With GFN1-xTB (tight binding), we obtain for Ga2Al2BP5 (R3m) an incompressibility of 81 GPa.